Compound  Symmetry  Theory  Theoretical band gap E$_{g}$ [eV]
Li$_{2}$RbCsI$_{4}$  Imm2  HSE06  4.59